DFT results

Cd₃BeS₂Te₂ in Pm, #6 by PBEsol => conduction-band effective mass 0.12 m₀
rutile SnO2 in P42/mnm, -1.5% biaxial strain in the (100) plane by PBEsol => conduction-band effective mass 0.20 m₀; vs experimental value: unstrained SnO2 (P42/mnm): electron mass = 0.3 m_e (density-of-states)
Cs2GeClBr3 in Immm, -2% biaxial strain in the (001) plane by vdW-DF-C09 => conduction-band effective mass 0.17 m₀
Cu₂ZnCdGa₂S₆ in P1, #1 by PBEsol => conduction-band effective mass 0.11 m₀
Mg2TiS4 in P-3m1 by HSE06 => conduction-band effective mass 0.57 m₀
Cd₂SbPO₆ in Cmcm, #63, keeping the Mg₂SbPO₆ lattice by r2SCAN => conduction-band effective mass 0.72 m₀
SnZnSe2 in P63mc by r2SCAN+rVV10 => conduction-band effective mass 0.39 m₀
Cs₃TcO₄ in I-42m, #121 by PBEsol => conduction-band effective mass 1.05 m₀
C12H16Cl4N2O6Pt in P-1, at 2 GPa by r2SCAN+D3(BJ) => conduction-band effective mass 1.82 m₀
C₁₆H₁₀CdN₄O₂ in P-1, #2 by HSE06+D3 => conduction-band effective mass 5.72 m₀
post-aragonite CaCO₃, external pressure of 4 GPa by AM05 (remark: doubtful) => conduction-band effective mass 1.86 m₀
InGa7Se7S in P3m1, at 3 GPa by LDA => conduction-band effective mass 0.10 m₀
Li2MnSnSe4 in I-4, +1.5% biaxial strain in the (110) plane by PBEsol => conduction-band effective mass 0.89 m₀
ordered Sn₀.₂₅Ge₀.₇₅Te in R-3m, #166 by HLE17 (remark: doubtful) => conduction-band effective mass 0.08 m₀
Pb2Zn2SSe3 in P3m1 by HSE06 => conduction-band effective mass 0.42 m₀
LaBi₂O₄Cl in P4/mmm, #123 by PBEsol+D3(BJ)-ATM => conduction-band effective mass 0.25 m₀